- tetragonal BeCd₃Te₄ (space group P4̄m2, No. 115): HSE06 hybrid DFT calculated direct band gap 1.87 eV
- triclinic B₄O₅S (space group P1̄, No. 2): r2SCAN+rVV10 total magnetic moment per atom 0.00 μB/atom
- sulvanite-type copper tantalum sulfide (space group P4̄3m, No. 215): r2SCAN meta-GGA mass density 5.01 g cm⁻³, energy above the convex hull of competing phases -64 meV per atom, cohesive energy per atom 4.65 eV/atom
- rhombohedral Pt₂Er₃(0001) slab (space group R3̄, No. 148): r2SCAN meta-GGA surface energy σ 1.13 J/m^2
- SrIF (space group P4/nmm): HSE06 hybrid DFT calculated Eg 5.46 eV
- trigonal Rb₂ZrF₆ (rubidium hexafluorozirconate) (space group P3̄m1, No. 164): r2SCAN meta-GGA mass density 4.03 g cm⁻³, energy above the convex hull of competing phases -12 meV per atom, cohesive energy per atom 5.06 eV/atom
- rhombohedral ScAlB₂O₆ (space group R3̄, No. 148): r2SCAN meta-GGA heat of formation -3.12 eV/atom
- LaNiAlGe2 (space group I4mm): r2SCAN meta-GGA total magnetic moment per atom 0.00 μB/atom
- Cu: the Cu(111) surface with 1 O and 1 Si added, structure eebff7: r2SCAN meta-GGA energy relative to the initial configuration -0.21 eV
- Al/Al(100) at −2% strain, 285 K and 0.5 ML/s: VASP (PBE) on-terrace diffusion activation energy Ea 0.418 eV, step-down diffusion barrier 0.279 eV, log₁₀ of the island number density in cm⁻² 12.67, bare area fraction of the seed at θ = 1 ML 2.66 %, fraction exchanged into the seed 0.0 %
- rhombohedral Pt₃Ba (space group R3̄m, No. 166): r2SCAN meta-GGA mean atomic volume 24.6 Å^3/atom
- rhombohedral CdSrI₃ (space group R3̄, No. 148): HSE06+D3 calculated direct band gap 2.39 eV, mass density 4.87 g cm⁻³, energy above the convex hull of competing phases 127 meV per atom
- trigonal Hf₂Se (dihafnium selenide) (space group P3̄m1, No. 164): r2SCAN+rVV10 mean atomic volume 20.7 Å^3/atom
- Li2BaCaH6 (space group P4/mmm): DFT (PBEsol) heat of formation -0.55 eV/atom
- monoclinic Cu₅ThSb (space group P2₁/m, No. 11): r2SCAN meta-GGA mean atomic volume 16.6 Å^3/atom
- H3C–Si–S–Si–OCH3 dimers: r2SCAN ΔSCF with a full core hole shift of the oxygen 1s core level -0.26 eV, Si 2p binding energy shift of the left atom 0.80 eV, Si 2p binding energy shift of the right atom 1.29 eV